compound & system & method & remark & result \\
\hline
Si substituting for Ru at the coincidence interface of RuAl(110) with Ta-terminated WC-type TaN(0001) & one solute atom per 1.51 nm², matched at 6:10 surface cells, rotated by 24.7°, TaN strained by 1.6% and -0.5% & DFT (r2SCAN) & not checked against measurements; an idealized interface, with no sites tried inside the TaN; a lower, rearranged form isn't counted & solute segregation energy to the energetically preferred site from a substitutional site in bulk RuAl (negative if bound) -0.05 eV \\
metastable RuAl(110)/O-terminated α-quartz SiO$_{2}$(0001) coincidence interface with Ni substituting for Al & solute occupying an Al site 0.5 Å from the interface plane, one per 1.26 nm², surface cells matched 10:6, rotated by 0°, SiO$_{2}$ strained 1.1% and -1% & DFT (r2SCAN) & not checked against measurements; an idealized interface, with no sites tried inside the SiO2; the partner has distorted; the clean interface may be only metastable; the host has moments that may be an artifact; the interface was relaxed in a higher electronic state & solute segregation energy, referenced to a substitutional site in bulk RuAl (negative values favour segregation) -0.23 eV \\
Al-site W at the commensurate RuAl(110)/3C-SiC(111) heterointerface, Si-terminated on the SiC side & substitutional at the most loosely packed Al site, 1.64 nm² per solute, 13:20 supercell matching, rotation 16.1°, in-plane strain in SiC of 0.8% and -1.3% & DFT (r2SCAN) & not checked against measurements; an idealized interface, with no sites tried inside the SiC; the host has moments that may be an artifact & solute segregation energy, referenced to a substitutional site in bulk RuAl (negative values favour segregation) 0.84 eV \\
Sn substituting for Ru at the Σ5 (310)[001] symmetric tilt grain boundary in RuAl with the CsCl structure & Ru substitutional site, 1.2 Å off the boundary plane, 1 solute/0.84 nm² & DFT (r2SCAN) & not checked against measurements & solute segregation energy, referenced to a substitutional site in bulk RuAl (negative values favour segregation) 0.73 eV \\
Al on the Ru site at the coincidence interface between RuAl(110) and Ti-terminated TiN(111) & antisite areal density 1/1.64 nm⁻², 13:21 coincidence-site supercell, twisted by 11.3°, with 1.7% and -1.2% strain on TiN & DFT (r2SCAN) & not checked against measurements; an idealized interface, with no sites tried inside the TiN & solute segregation energy to the energetically preferred site from a substitutional site in bulk RuAl (negative if bound) 0.03 eV \\